At the HSE06 with spin–orbit coupling level, tetragonal Cu2Y2O2TeSe [P4mm] shows an intrinsic a-axis thermopower at 900 K of -65 μV K⁻¹.
At the DFT (r2SCAN) level, hexagonal AuSb [P6_3/mmc] shows an Au-site Vzz of -5.67 ×10²¹ V/m², an asymmetry parameter of the electric field gradient at Au of 0.00, an Au NQCC (absolute value) of 75.0 MHz and a position of the highest-frequency peak in the gold NQR spectrum of 37.5 MHz.
According to r2SCAN+rVV10 with HSE06 band edges, a Pnma PtSi (100)/P4/nmm PbBrF (001) Schottky contact (remark: this method failed a lab check: a barrier's change between two metals on one substrate) has an electron injection barrier of 0.82 eV.
At the DFT (r2SCAN) level, the 197Au Mössbauer spectrum of Sc2Pt3AuSi4 [P-4m2] shows a ΔEQ(Au) of -0.45 mm/s, an Au-site Vzz of -4.26 ×10²¹ V/m² and an asymmetry parameter of the electric field gradient at Au of 0.00.
According to G0W0@r2SCAN, plus r2SCAN's shift by spin-orbit coupling, orthorhombic SnAg2BaS4 [I222] (geometry optimized with r2SCAN) has a calculated electronic band gap of 1.73 eV. When it is measured, the band gap is 1.88 eV (orthorhombic, single crystal).
At the DFT (r2SCAN) level, orthorhombic VZnMg14O16 [Pmmm] shows a lowest magnon velocity of 0.48 km/s.
At the DFT (r2SCAN) level, monoclinic AuK2H3 [C2/c] shows an Au NQCC (absolute value) of 1036 MHz and a position of the highest-frequency peak in the gold NQR spectrum of 544 MHz.
According to r2SCAN with spin–orbit coupling, tetragonal RhMn2Zr3 [P4/mmm] has a local orbital moment on Mn for spin quantisation along the c axis of -0.004 μ_B and a m_orb(Mn) for M ∥ a of 0.001 μ_B.
According to r2SCAN+rVV10 with HSE06 band edges, the Fm-3m PbSe (110)/F-43m CdSe (110) interface (remark: this method missed its lab check) has a CBM of PbSe relative to CdSe of -0.22 eV.
At the DFT (r2SCAN) level, the 197Au Mössbauer parameters of orthorhombic Zn3AuTi2 [Fmmm] shows a ΔEQ(Au) of 2.49 mm/s, an Au-site Vzz of 23.5 ×10²¹ V/m² and an asymmetry parameter of the electric field gradient at Au of 0.03.
At the DFT (r2SCAN) level, orthorhombic In4IrRuLa2 [Amm2] shows an Ir-site Vzz of 38.6 ×10²¹ V/m² and an asymmetry parameter of the electric field gradient at Ir of 0.10.
At the r2SCAN with HSE06 band edges level, Sb substituting for Ge (Sb(Ge)) in tetragonal Sr3GeO5 [P4/ncc] (growth conditions giving the lowest defect formation energy) shows an E_form at the VBM (q = +1) of -0.66 eV, an E_form at the VBM (q = 0) of 2.00 eV and an E_form at the VBM (q = -1) of 4.41 eV.
At the r2SCAN with spin–orbit coupling level, HgTe [P3221] (remark: The undoped crystal's own electrons and holes change the coefficient by 10 μV/K or more up to 10¹⁸ per cm³ at 600 K and up to 10¹⁹ at 900 K, and the second set's often at heavier doping and lower temperature too. Those values, of which some even have their sign reversed, hang on the gap, and on giving electrons and holes the same relaxation time. r2SCAN usually makes a gap too narrow. HSE06 gives these bands a gap of 0.89 eV) shows a ni(300 K) of 6.4e+13 cm⁻³.
At the r2SCAN with spin–orbit coupling level, tetragonal NiCo2ScC [P4/mmm] shows a magnetocrystalline anisotropy coefficient of -0.53 MJ/m³ and a MCA energy of -0.094 meV per magnetic atom.
According to r2SCAN+rVV10, orthorhombic HgRb2Se2 [Ibam] has a Hg NQCC (absolute value) of 38.6 MHz and a position of the highest-frequency peak in the mercury NQR spectrum of 20.7 MHz.
At the r2SCAN with HSE06 band edges level, Sb substituting for Ge (Sb(Ge)) in triclinic MgGe2O5 [P-1] (Wyckoff site 1b, x = 0, y = 0, z = 0.5, growth conditions minimizing the defect formation energy) shows a formation energy with the Fermi level at midgap of -0.18 eV.
At the r2SCAN+rVV10 level, monoclinic AlInTe3 [Cc] shows a square root of the a-axis mean-square displacement of In at 298 K of 0.130 Å, a square root of the b-axis mean-square displacement of In at 298 K of 0.132 Å, a √⟨u_c²⟩ of In at 298 K of 0.127 Å, a square root of the a-axis mean-square displacement of Al at 298 K of 0.125 Å, a square root of the b-axis mean-square displacement of Al at 298 K of 0.121 Å and a √⟨u_c²⟩ of Al at 298 K of 0.119 Å.
At the r2SCAN with HSE06 band edges level, N substituting for O (N(O)) in monoclinic Bi2Ba2O5 [P2_1/c] (2a site, fractional coordinates 0, 0, 0, growth limit where the defect forms most readily) (remark: further charges may be stable) shows an E_form at the VBM (q = +3) of -0.72 eV and an E_form at the VBM (q = +2) of 0.98 eV.
According to DFT (r2SCAN), cubic FeCaBa2O6 [Fm-3m] has a Curie point Tc of 151 K, a mean-field critical temperature of 173 K, a Curie–Weiss temperature of 173 K, a magnon bandwidth of 27 meV, a spin stiffness D of 200 meV Å² and an A_exch of 2.3 pJ/m.
At the r2SCAN+rVV10 level, tetradymite (Bi2Te2S) shows a Bi-site Vzz of -0.81 ×10²¹ V/m², a Bi NQCC (absolute value) of 8.22 MHz, a position of the highest-frequency peak in the bismuth NQR spectrum of 1.37 MHz, a Te-site Vzz of -1.10 ×10²¹ V/m² and an asymmetry parameter of the electric field gradient at Te of 0.00.
At the DFT (r2SCAN) level, cubic Ga2Ni6Y3 [Im-3m] shows a number of interstitial electrons per formula unit of 0.12.
According to r2SCAN with spin–orbit coupling, orthorhombic AlBa3Sb3 [Cmce] (remark: The undoped crystal's own electrons and holes change the coefficient by 10 μV/K or more up to 10¹⁸ per cm³ at 600 K and up to 10¹⁹ at 900 K, and the second set's often at heavier doping and lower temperature too. Those values hang on the gap, and on giving electrons and holes the same relaxation time. r2SCAN usually makes a gap too narrow. HSE06 gives these bands a gap of 0.80 eV) has a Seebeck coefficient S (undoped, DOS scattering, 300 K) of -304 μV K⁻¹.
According to DFT (r2SCAN), monoclinic MnCuLa2Sr2O8 [C2/m] has a Néel temperature of 139 K, a mean-field critical temperature of 380 K, a Curie–Weiss temperature of -151 K, a magnon bandwidth of 386 meV and a max. magnon speed of 30 km/s.
According to HSE06 with spin–orbit coupling, the Al0.125Ga0.875As–In0.5Al0.5P heterointerface on a (110) GaAs substrate has a CBM of In0.5Al0.5P relative to Al0.125Ga0.875As of 0.117 eV.